First-principles data

Crystal	Symmetry	Functional	Static permittivity
ScAl$_2$GaN$_4$	Pmm2	PBEsol	10